Simulation summary

amorphous HfO₂ film surface with an areal OH density of 6.7/nm², reaction O-H* + HfCpCl3 → O-HfCl3* + CpH (HfCpCl3 = trichloro(cyclopentadienyl)hafnium) at a full inhibitor layer of butanethiol (bound by BuSH + OH* → C4H9S* + H2O; 3.3 per nm²), less one molecule per cell,, 1.19 nm² cell, gas at 10 Pa | transition-state theory on HSE06-D3(BJ)//r²SCAN+rVV10 (remark: not checked against measurements; one patch of a glass that a learned potential made; with estimated vibrations) | log10 of the net rate per site in s⁻¹ at 150 °C, ignoring competing reactions -7.0 | log10 of the net rate per site in s⁻¹ at 250 °C, ignoring competing reactions -3.3 | log10 of the net rate per site in s⁻¹ at 350 °C, ignoring competing reactions -1.5